| crystal | space group | functional | electron drift mobility in the PV cell [cm² V⁻¹ s⁻¹] | hole mobility in the cell [cm² V⁻¹ s⁻¹] |
|---|---|---|---|---|
| orthorhombic SiTe | Cmc2_1 | AMSET (on r²SCAN's bands) | 237.3 | 71.1 |